Calculated properties

Within rMS-RPBEl, CuGa2Te4 (space group I-42m) (initial space group I-42m) is found to have a ΔEf of -0.22 eV/atom.
Ca2MgGeN (space group P4/mmm) was studied in r2SCAN, where its ΔEf equals -0.78 eV/atom.
Within r2SCAN, CaLaBiZrO6 (space group R3) is found to have a ΔEf of -3.07 eV/atom.
Within revTPSS, Ti2CrAg (space group P4/mmm) is found to have a ΔEf of -0.01 eV/atom.
Within PBEsol, YPo (space group P63/mmc) is found to have a ΔEf of -0.98 eV/atom.
Within PBEsol, Sr4In2Au6Sn3Ge5 (space group Fmm2) is found to have a ΔEf of -0.52 eV/atom.
Mg2Mn2RuAu (space group P6222) was studied in PBE, where its ΔEf equals 0.08 eV/atom.
Ag2HgSnS3Se (space group Pm) was studied in WC (remark: doubtful: it includes the strain energy of another functional's geometry), where its ΔEf equals -0.17 eV/atom.